According to r2SCAN meta-GGA, orthorhombic Fe3B (Pnma) has a bulk elastic modulus of 210 GPa. According to r2SCAN meta-GGA, Ni5As5Te3 (C2/m, No. 12) has a cell volume per atom of 20.2 Å^3/atom. At the r2SCAN meta-GGA level, Th3Te (Pbcm, No. 57) shows a formation energy from the elements of -0.52 eV per atom. According to r²SCAN+rVV10, GeNbO3F (P21/c, No. 14) has a magnetization M of 0.00 μB per atom. At the r2SCAN meta-GGA level, Pd3B (C2/m) shows a crystal density of 10.31 g/cm3, an E_hull (compound itself excluded from the hull) of 20 meV atom⁻¹, a cohesive energy per atom of 4.87 eV per atom and a N(E_F) of 0.33 per eV per atom. As measured, Pd3B (Pnma) has a density of 10.925 g/cm³ (X-ray). At the HSE06 hybrid DFT level, Ba16TiOsW6O40 (Cm) shows a calculated electronic band gap E_g with SOC included of 1.74 eV. At the HSE06 hybrid DFT level, SrCu2O4 (P4/mnc, No. 128) shows a formation energy from the elements of -1.16 eV per atom. According to HSE06 hybrid DFT, HfZrO4 (P21/c, No. 14) has a calculated E_g^dir of 5.37 eV. At the HSE06 hybrid DFT level, Ca3SnSe4 (Cmmm, No. 65) shows a calculated band gap of 2.42 eV. According to r2SCAN meta-GGA, SrLaCo2N2 (P42/nnm) has a crystal density of 6.22 g/cm3, an E_hull (compound itself excluded from the hull) of 105 meV atom⁻¹, a cohesive energy per atom of 4.83 eV per atom and a N(E_F) of 0.50 per eV per atom. At the r2SCAN meta-GGA level, a (100)-oriented LaRuGe surface (P21/c, No. 14) shows a surface formation energy of 0.78 J/m2. At the r2SCAN meta-GGA level, Tl2GaCl9 (C2221, No. 20) shows a bulk elastic modulus of 6 GPa. At the r²SCAN+rVV10 level, MgHgTe2 (Pmc21) shows an E_b (hydrogenic donor) of 11.2 meV, an effective donor Bohr radius a_D of 52.0 Å and a static permittivity ε_s in the screened Coulomb potential of a point charge of 12.4. At the r2SCAN meta-GGA level, a (10-13)-oriented Ta12C7 surface (P31m, No. 157) shows a surface formation energy of 3.14 J/m2. According to r²SCAN+rVV10, a (10-14)-oriented BaCN2 surface (R-3m, No. 166) has an ionization energy of 4.53 eV. At the r2SCAN meta-GGA level, BaAg2GeSeS3 (Cm, No. 8) shows a formation energy from the elements of -0.91 eV per atom. At the r²SCAN+U, scaled to measurement level, NaSrWReO8 (I-4) shows a photoluminescence (PL) emission energy of divalent manganese from r2SCAN with a Hubbard U correction of 2.54 eV. At the r²SCAN+rVV10 level, Ti14SnV8CH3Se42 (R3, No. 146) (remark: the magnetic order is undecided) shows a largest local moment of 2.07 μ_B, a μ_0M_s of 0.05 T, an absolute value of the spin polarization at E_F of 24 % and an energy change from FM to the most stable non-FM ordering of -8 meV per magnetic atom. At the r2SCAN meta-GGA level, Zr5Cd2B8 (P-3m1, No. 164) shows a cell volume per atom of 12.6 Å^3/atom. At the r2SCAN meta-GGA level, high-pressure clinoenstatite (MgSiO3) shows a shear elastic modulus of 84 GPa and a Young's modulus of elasticity of 205 GPa. Experiment gives MgSiO3 (enstatite, orthorhombic pyroxene) a shear modulus of 75.7 GPa (298 K, isotropic average). Experiment gives MgSiO3 (phase not stated) a Young's modulus of 90 GPa (ceramic). According to r²SCAN+rVV10, Ba3Ti2O5Br2 (I4/mmm, No. 139) has a cell volume per atom of 18.1 Å^3/atom. At the DFT (PBEsol) level, a (10-13)-oriented ScNbN2 surface (P63/mmc, No. 194) shows a workfunction of 3.06 eV. According to r2SCAN meta-GGA, CsPd3Se3 (Fmmm, No. 69) has a shear elastic modulus of 8 GPa and a Young's modulus of elasticity of 21 GPa. At the r2SCAN meta-GGA level, Na3CrGe12Te16 (R3m, No. 160) (remark: the magnetic order is undecided) shows a magnetization M of 0.00 μB per atom. According to r2SCAN meta-GGA, Nb3Pd2Te (I4/mmm) has a formation energy from the elements of -0.31 eV per atom. According to r²SCAN+rVV10, a (001)-oriented HfOSe surface (P4/nmm, No. 129) has a surface formation energy of 0.27 J/m2. According to r²SCAN+rVV10, Cd5Se4S (P3m1, No. 156) has a magnetization M of 0.00 μB per atom. At the r²SCAN+U level, Ac2Zn2O5 (Pnma, No. 62) shows a bulk elastic modulus of 133 GPa. According to HSE06, as a correction to r²SCAN+rVV10, a (001)-oriented CaV2O6 surface (I4/mmm, No. 139) has an ionisation potential at the HSE06 level of 8.84 eV and an EA (HSE06, most stable surface) of 6.79 eV. According to HSE06 hybrid DFT, W19S36 (R3, No. 146) has a calculated band gap of 1.15 eV. According to HSE06 hybrid DFT, LiIn4Al3As6Te2 (P-4m2, No. 115) has a calculated E_g^dir of 1.48 eV and a calculated electronic band gap E_g with SOC included of 1.33 eV. At the r2SCAN meta-GGA level, Ir3Pt5P3 (I41md, No. 109) shows a cell volume per atom of 14.9 Å^3/atom.